We ran DFT-r2SCAN on orthorhombic LiAgPd2F8 [Cmmm] and found that its minimum Pd–F interatomic distance is 1.94 angstrom, its minimum Li–F interatomic distance is 2.09 angstrom and its minimum Ag–F interatomic distance is 2.29 angstrom.